At the LAK on r2SCAN geometries level, a Ga atom (neighbours O at 1.84, 1.85 and 1.91 Å; H at 1.64 Å; nearest metal Zn at 2.71 Å; 1.64 Å from the defect) at an O vacancy holding one H (charge +1; as H on metal; the missing O was bonded to 2 In and 1 Ga; nearest metals Ga at 1.9 Å, In at 2.3 Å, In at 2.3 Å, Zn at 3.0 Å and In at 3.7 Å) in amorphous phase of In-Ga-Zn-O with 1:2:1 cation stoichiometry (remark: such values missed their lab check; a learned potential made the glass) shows a quadrupole coupling C_Q of ⁷¹Ga of 15.8 MHz and a field-gradient asymmetry η of 0.54. At the DD-RSH-CAM level, the Er_Ga defect in indium gallium zinc oxide (ZnInGaO4) in R3m, no. 160 (remark: this charge state isn't settled) shows a displacement of the Er atom from the lattice site (charge +2) of 0.16 Å. At the r2SCAN level, hydrogen interstitial (H_i) in a-In-Sn-Zn-O with In:Sn:Zn = 4:1:1 (O-site average, CN(O–In) = 3) (remark: a learned potential made the glass; not checked against measurements) shows an energy relative to the average O site (charge +1) of -0.35 eV. According to optB88-vdW//rev-vdW-DF2, the reaction of adsorbed TiCl4 with adsorbed SiH3 to adsorbed TiCl3 and adsorbed SiH3Cl on Si/Ti-terminated C54-TiSi2(131) (axes a < b < c) (remark: the same calculation in rev-vdW-DF2 missed its lab check; the saddle has no imaginary mode on a rigid slab; the barrier may be too low, as DFT didn't follow the whole path) has an activation barrier from the separately adsorbed reactants of 1.28 eV. According to RPBE on rescaled rev-vdW-DF2 geometries, an interstitial N atom beneath the Cu(111) surface (most favorable subsurface site in the top 2.15 Å for the most weakly adsorbed atom at a coverage of 9.9 N atoms per nm² (5 per supercell), the rest left on the surface) (remark: the same calculation in rev-vdW-DF2 missed its lab check on pure metals; the layer reconstructs the surface, and other reconstructions may be lower; metastable, as a structure with a displaced host atom lies over 1 eV lower; reference state: metastable, as a structure with two adatoms bonded lies lower) has an energy relative to N on the surface of -0.81 eV. At the RPBE//rev-vdW-DF2 level, the reaction cyclo[CH2CH2CH2CH2CH]* → cyclo[CH2CH2CH2CHCH]* + H* on Al-terminated D023-ZrAl3(110) shows an activation barrier from the adsorbed reactant of 1.10 eV. According to HSE06, Sc on Si's site in Si2N2O in Cmc21 (in its lowest form at each charge) (remark: not checked against measurements) has a lowest principal value of the elastic dipole (positive if it expands the crystal) (charge -1, Fermi level at the valence band top) of 7.9 eV, a middle principal value of the elastic dipole (positive if it expands the crystal) (charge -1, Fermi level at the valence band top) of 14.6 eV and a highest principal value of the elastic dipole (positive if it expands the crystal) (charge -1, Fermi level at the valence band top) of 19.4 eV. At the LAK with a full core hole on r2SCAN geometries level, an O atom (neighbours In at 2.08 Å (which has 5 O), In at 2.17 Å (6 O), In at 2.20 Å (6 O), In at 2.58 Å (6 O)) in am-In2O3 (quenched structure 5, no defects, broadening of 1 eV, energy axis shifted so the ZnO peak matches experiment) (remark: not checked against measurements; a learned potential made the glass) shows a peak cross-section of the O K-edge absorption (1st of 2 peaks) of 1.07 Mb and a peak cross-section of the O K-edge absorption (2nd of 2 peaks) of 0.76 Mb.